At the r2SCAN level, HfZrRh2Sb2 [P-4m2] shows an energy of formation of -1.10 eV per atom. According to r2SCAN, monoclinic Mo$_{2}$GeSiAs$_{2}$ [Cm] has an energy of formation of -0.19 eV per atom. According to r2SCAN, Ga6GeAs4TeSe4 [P1] has an energy of formation of -0.47 eV per atom. At the r2SCAN+rVV10 level, orthorhombic Sc$_{2}$SbTe [Pmma] shows an energy of formation of -1.28 eV per atom. At the r2SCAN level, monoclinic RbCa$_{2}$Y$_{3}$In$_{2}$Te$_{8}$ [C2/m] shows an energy of formation of -1.45 eV per atom. According to PBEsol, orthorhombic Mg$_{2}$NiCuGeP [Pmm2] has an energy of formation of -0.41 eV per atom. According to r2SCAN+rVV10, cubic LiTiCoGe [F-43m] has an energy of formation of -0.52 eV per atom. According to r2SCAN+rVV10, Bi2NOF11 [P1] has an energy of formation of -1.74 eV per atom. As measured, WOBr4 (I4) has a formation enthalpy of -130.1 kcal/mol (298 K). According to r2SCAN, tetragonal WOBr$_{4}$ [I4] has an energy of formation of -1.01 eV per atom. At the r2SCAN+U level, orthorhombic NaMnF$_{3}$ [Pnma] shows an energy of formation of -2.97 eV per atom. At the r2SCAN level, Bi2FeAlO6 [P21] shows an energy of formation of -1.86 eV per atom. According to r2SCAN, orthorhombic NaLiBaMgP$_{2}$ [Pmc2$_{1}$] has an energy of formation of -0.93 eV per atom. According to r2SCAN, monoclinic Tl$_{4}$CaO$_{3}$ [C2/m] has an energy of formation of -1.24 eV per atom. At the HSE06 level, cubic Cu$_{12}$Si$_{3}$S$_{8}$ [Fm-3m] shows an energy of formation of -0.18 eV per atom. At the r2SCAN level, LaY3Sb4 [Pm-3m] shows an energy of formation of -1.40 eV per atom. At the r2SCAN+rVV10 level, rhombohedral NaMgN [R3m] shows an energy of formation of -0.36 eV per atom. At the HSE06 level, LiGaWMo2O8 [Cm] shows an energy of formation of -1.94 eV per atom. According to HSE06, orthorhombic CsRbZnPb [Pnma] has an energy of formation of -0.15 eV per atom. According to r2SCAN, tetragonal LaVO$_{4}$ [I4$_{1}$/a] has an energy of formation of -3.27 eV per atom. At the r2SCAN+rVV10 level, trigonal PtSn$_{3}$Se$_{4}$S$_{4}$ [P-3m1] shows an energy of formation of -0.44 eV per atom. At the r2SCAN level, TaNbZn4Ga2 [P4/mmm] shows an energy of formation of -0.25 eV per atom. At the r2SCAN level, monoclinic CaTiV$_{2}$O$_{8}$ [P2$_{1}$/m] shows an energy of formation of -2.91 eV per atom. At the r2SCAN+U level, Ti5V2O13 [P-1] shows an energy of formation of -3.09 eV per atom. At the HSE06 level, trigonal CaAl$_{2}$Ge$_{2}$As$_{4}$ [P-3m1] shows an energy of formation of -0.46 eV per atom.